{"compound": "magnesium fluorosilicate (MgSiF6)", "space_group": "P312", "system": "start: r²SCAN", "method": "G₀W₀@r²SCAN", "minimum direct G0W0 band gap (r2SCAN starting point) [eV]": 13.75, "offset of the smallest direct gap above the band gap in G0W0 starting from r2SCAN [eV]": 0.18}
{"compound": "zircon thorium germanate", "system": "start: r²SCAN", "method": "G₀W₀@r²SCAN", "minimum direct G0W0 band gap (r2SCAN starting point) [eV]": 6.82, "offset of the smallest direct gap above the band gap in G0W0 starting from r2SCAN [eV]": 0.15}